Calculated properties

Crystal  Symmetry  Method  Formation energy per atom [eV/atom]
PaNp5S6  C2/m  r2SCAN  -2.0